Si(100)-(2×1) surface with every dimer terminated by one H per atom, loaded with 5.1 HCl/nm², reaction HCl(g) → HCl(surface, split or whole), 1.18 nm² cell
functional: rev-vdW-DF2//r2SCAN+rVV10
remark: r2SCAN+rVV10 missed its lab check on metals; a rebuilt layer, which a real surface needn't reach
mean differential reaction energy over the range from zero to this coverage: -0.89 eV
ΔE_r averaged over the coverage interval starting at 3.4 nm⁻² and ending at this coverage: -0.89 eV

N(CH3)2 on the Si-terminated (111) surface of CoSi2
functional: rev-vdW-DF2
sum of net atomic Bader charges over the adsorbate: -0.62 e
work function shift on adsorption at 1 adsorbate per 1.12 nm²: -0.69 eV
highest-frequency harmonic mode of the adsorbate: 3033 1/cm